According to LDA, LiAuGa2 [Fm-3m] has a bulk elastic modulus of 86 GPa.

At the PBE level, L12 Ga3Sc [Pm-3m, #221] shows a bulk elastic modulus of 74 GPa.